First-principles data

Crystal, Space group, System, Theory, Remark, Result
cubic indium phosphide (InP), "F-43m, cubic", "substitutional S on the P site at the In-core undissociated 60° dislocation, Burgers vector 1/2⟨110⟩, line along ⟨110⟩, glide plane (111), core structure: glide set, with a 5/7 ring and a single period, one defect per 16.7 Å of line", r2SCAN, "not checked against measurements; includes the potential of a charged line, which depends on the cell", "ε(+1/0) − E_VBM,bulk at the core 0.81 eV"
cubic aluminum arsenide (AlAs), "F-43m, cubic", "Mg_Al at the Al core of the 90° Shockley partial dislocation, Burgers vector 1/6⟨112⟩, line along ⟨110⟩, glide plane (111), core structure: glide set, with the double-period reconstruction, one defect per 16.1 Å of line", HSE06 on r²SCAN geometries, "not checked against measurements; includes the potential of a charged line, which depends on the cell", "ε(+1/-1) − E_VBM,bulk at the core 1.39 eV"